Calculated properties

With r²SCAN, we obtain for YBCO6.5 (Ba4Y2Cu6O13) in Pmmm an elastic compliance constant s11 at T = 0 K of 5.61 1/TPa, an elastic compliance constant s22 at T = 0 K of 5.95 1/TPa, an elastic compliance constant s33 at T = 0 K of 8.92 1/TPa, an elastic compliance constant s12 at T = 0 K of -2.40 1/TPa, an elastic compliance constant s13 at T = 0 K of -1.33 1/TPa and an elastic compliance constant s23 at T = 0 K of -1.39 1/TPa.